{"compound": "Al4AsP2Sb", "space_group": "Cm", "method": "LAK", "remark": "doubtful: it includes the strain energy of another functional's geometry", "excess enthalpy over a mechanical mixture of Cm Al4As3Sb and Cm Al4P3Sb [meV per atom]": -1.165}
{"compound": "Al4As2PSb", "space_group": "Cm", "method": "WC", "remark": "doubtful: it includes the strain energy of another functional's geometry", "excess enthalpy over a mechanical mixture of Cm Al4As3Sb and Cm Al4P3Sb [meV per atom]": 5.449}